First-principles data

Q: What does PBEsol + dilute-defect thermodynamics give for AuAl [#11] (0.2 at.% excess Au, monoclinic angle β = 92°) (remark: the same calculation in r2SCAN missed its lab check on diffusion in compounds)?
A: The effective activation energy at 300 °C of diffusion by the Al vacancy, formation plus migration (across (001)) is 1.38 eV and the effective activation energy at 300 °C of diffusion by the Au interstitial, formation plus migration (across (001)) is 2.19 eV.

Q: What does RPBE//rev-vdW-DF2 give for SiH2I2(ads) → SiH2I(ads) + I(ads) on tetragonal MoSi2(112) (Si termination, Si precoverage 16.9 nm⁻²) (1.24 nm² surface supercell) (remark: not checked against measurements; the surface itself rearranges; the layer rearranges into a lower form than its reference; the layer has a lower arrangement that the search missed)?
A: The reaction energy (each species adsorbed separately) is -1.46 eV.